First-principles data

strontium gold sulfide (SrAu2S2) (I41/amd), manganese on the strontium site (Mn_{Sr}), growth conditions most conducive to defect formation | r2SCAN+rVV10 with HSE06 band edges | defect formation energy E^f for a mid-gap Fermi level: 1.23 eV
lanthanum bismuth oxide (La3BiO6) (R-3) | GW (G₀W₀@r2SCAN) | calculated electronic band gap: 4.31 eV